Computed values

At the r2SCAN+rVV10 level, Sr19In8N7 in Fm-3m (remark: has imaginary modes; without LO-TO splitting) shows a top zone-centre optical mode of 461 cm^-1.

According to r2SCAN, β-Al<sub>2</sub>Ca<sub>3</sub>N<sub>4</sub> (remark: without LO-TO splitting) has a top zone-centre optical mode of 760 cm^-1.

At the r2SCAN+rVV10 level, RbGdSe2 in R-3m (remark: without LO-TO splitting) shows a top zone-centre optical mode of 174 cm^-1.

According to r2SCAN, PdMgY<sub>2</sub>O<sub>6</sub> in #14 (remark: without LO-TO splitting) has a top zone-centre optical mode of 638 cm^-1.